{"formula": "chalcopyrite AgInSe₂", "case": "Hᵢ center", "xc": "r2SCAN, against HSE06's band edges", "formation energy of interstitial H⁺ with the Fermi level at the valence band maximum [eV]": 0.74}
{"formula": "MgZn₂N₂", "sg": "P3̄m1, no. 164", "case": "Hᵢ center", "xc": "r2SCAN, against HSE06's band edges", "formation energy of interstitial H⁺ with the Fermi level at the valence band maximum [eV]": -0.10}
{"formula": "WMoSe₂S₂", "sg": "P6̄m2, no. 187", "case": "Hᵢ center", "xc": "r2SCAN+rVV10, against HSE06's band edges", "formation energy of interstitial H⁺ with the Fermi level at the valence band maximum [eV]": 0.70}
{"formula": "Dy₂Se₂S", "sg": "Immm, no. 71", "case": "Hᵢ center", "xc": "the study of a defect (r2SCAN+rVV10, against HSE06's band edges)", "formation energy of interstitial H⁺ with the Fermi level at the valence band maximum [eV]": 0.06, "defect formation energy at mid-gap under the most favorable growth conditions [eV]": 0.93}
{"formula": "Cs₄Te₃Se", "sg": "Cmmm, no. 65", "case": "Hᵢ center", "xc": "the study of a defect (r2SCAN+rVV10, against HSE06's band edges)", "formation energy of interstitial H⁺ with the Fermi level at the valence band maximum [eV]": 1.07, "defect formation energy at mid-gap under the most favorable growth conditions [eV]": 0.54}
{"formula": "RbK₂Tl₂In₂I₇", "sg": "I4/mmm, no. 139", "case": "Hᵢ center", "xc": "the study of a defect (r2SCAN, against HSE06's band edges)", "formation energy of interstitial H⁺ with the Fermi level at the valence band maximum [eV]": 0.99}
{"formula": "Cu₂BeGeSe₄", "sg": "I4̄, no. 82", "case": "Hᵢ center", "xc": "r2SCAN+rVV10, against HSE06's band edges", "formation energy of interstitial H⁺ with the Fermi level at the valence band maximum [eV]": 1.26}
{"formula": "Be4GeSi2BC3N", "sg": "R3m", "case": "interstitial H", "xc": "r2SCAN, against HSE06's band edges", "formation energy of interstitial H⁺ with the Fermi level at the valence band maximum [eV]": 2.83}